Calculated properties

| Formula | Space group | Case | Method | Remark | Result |
|---|---|---|---|---|---|
| PdC | R-3m | - | r2SCAN+rVV10 | - | V/N 10.4 Å^3/atom |
| NiSi2Tc | P21, #4 | - | DFT (r2SCAN) | - | compression modulus 215 GPa |
| LiLa2MoO6 | P21/c | - | hybrid DFT (HSE06) | - | magnetic moment 0.10 μB per atom |
| Cu2Ni2O5 | C2/c | - | r2SCAN+U | - | magnetic moment 0.00 μB per atom |
| CrO6V3 | P1, #1 | - | r2SCAN+U | the magnetic order is undecided | magnetic moment 0.00 μB per atom |
| CoSb2TiZn | Pm, #6 | - | r2SCAN+rVV10 | - | ΔE_f -0.38 eV/atom |
| AlN3Ti2 | P4/mmm, #123 | - | DFT (r2SCAN) | - | ρ_calc 4.97 g cm⁻³; decomposition energy (negative if stable) 187 meV per atom; cohesive energy 6.21 eV/atom; DOS at the Fermi level 0.28 per eV per atom |
| Mn2Sc2Se5 | C2/m, #12 | - | r2SCAN+rVV10 | - | V/N 21.9 Å^3/atom |
| rhombohedral AsI3 | - | - | DFT (r2SCAN) | - | compression modulus 5 GPa |
| Mn3Co2Ge5 | C2/m | - | DFT (r2SCAN) | - | ρ_calc 7.44 g cm⁻³; decomposition energy (negative if stable) 102 meV per atom; cohesive energy 3.93 eV/atom; DOS at the Fermi level 0.47 per eV per atom |
| InZr2SiN5 | P21/m | - | DFT (r2SCAN) | - | magnetic moment 0.00 μB per atom |
| Co2CrSi2V | Pmn21, #31 | - | DFT (r2SCAN) | - | ΔE_f -0.45 eV/atom |
| AuBaPdYZr | C2/m, #12 | - | DFT (r2SCAN) | - | ρ_calc 7.89 g cm⁻³; decomposition energy (negative if stable) 296 meV per atom; cohesive energy 4.27 eV/atom; DOS at the Fermi level 0.74 per eV per atom |
| Ti2RuO | Cmcm | - | DFT (r2SCAN) | - | ρ_calc 7.09 g cm⁻³; decomposition energy (negative if stable) 78 meV per atom; cohesive energy 6.37 eV/atom; DOS at the Fermi level 0.29 per eV per atom |
| Bi2O6Pt | P-31c, #163 | - | r2SCAN+rVV10 | - | calculated minimum direct band gap 0.92 eV |
| C3Nb3Sb | R3m, #160 | - | DFT (r2SCAN) | - | ΔE_f -0.19 eV/atom |
| GeLuNb | P4/nmm, #129 | - | DFT (r2SCAN) | - | ΔE_f -0.72 eV/atom |
| Al2Si2O5(OH)4 | Cc | - | hybrid DFT (HSE06) | - | calculated band-gap energy 7.14 eV |
| Cu5O4 | P2/m, #10 | - | r2SCAN+U | - | V/N 10.9 Å^3/atom |
| GeO4V | P-1, #2 | - | r2SCAN+U | - | modulus of elasticity in shear 129 GPa; modulus of elasticity in tension 331 GPa |
| CuFe2O4 | Imma, #74 | transition: Néel | HSE06 fit to orders, Monte Carlo | - | T_N (HSE06, fit to magnetic configurations) 597 K |
| CoZn | P-6m2, #187 | - | PBEsol+DMFT at 600 K with a fixed double counting, paramagnetic | - | E_g (DMFT, paramagnetic) 0.0 eV; m*/m_DFT from DMFT 2.16; DMFT electronic specific heat coefficient per formula unit 20.5 mJ/(mol K²); maximum DMFT instantaneous local moment √⟨m_z²⟩ 1.52 μ_B; largest PM-state long-lived site magnetic moment along one axis calculated with DMFT 0.68 μ_B |
| Al3Mo2Sr3 | P4/nmm, #129 | - | DFT (r2SCAN) | - | ρ_calc 3.44 g cm⁻³; decomposition energy (negative if stable) 255 meV per atom; cohesive energy 3.41 eV/atom; DOS at the Fermi level 0.66 per eV per atom |
| GaSb3SnZn | P2221, #17 | - | r2SCAN+rVV10 | - | magnetic moment 0.00 μB per atom |
| Ca2LaAgFe4O12 | R32 | - | DFT (r2SCAN) | the magnetic order is undecided | magnetic moment 0.79 μB per atom |
| AgBiRuO4 | P1 | - | r2SCAN+rVV10 | - | ΔE_f -1.01 eV/atom |
| CCo | P3m1, #156 | - | r2SCAN+rVV10 | the magnetic order is undecided | maximum local magnetic moment 1.97 μ_B; saturation magnetization 1.11 T; absolute spin polarisation at the Fermi level 57 %; FM stabilisation energy against the most favourable competing order 0.0 meV per magnetic atom |
| OS3Sn2 | P-3, #147 | - | r2SCAN+rVV10 | - | V/N 21.0 Å^3/atom |
| O4Ra2Si | P213, #198 | - | DFT (r2SCAN) | - | magnetic moment 0.00 μB per atom |
| GaN6Ta3 | Cm, #8 | - | DFT (r2SCAN) | - | ρ_calc 8.29 g cm⁻³; decomposition energy (negative if stable) 169 meV per atom; cohesive energy 6.52 eV/atom |
| IrRuSe6Ta | C2/m, #12 | - | r2SCAN+rVV10 | - | ρ_calc 8.15 g cm⁻³; decomposition energy (negative if stable) 48 meV per atom; cohesive energy 4.95 eV/atom |
| BiSb2Se5 | C2/m | - | r2SCAN+rVV10 | - | V/N 28.3 Å^3/atom |